{"formula": "K2TaNbO6", "sg": "Imm2", "expt.": "KTa0.5Nb0.5O3 (alloy): band gap = 3.6 eV", "xc": "DD-r2SCANH", "computed band gap E_g [eV]": 4.04}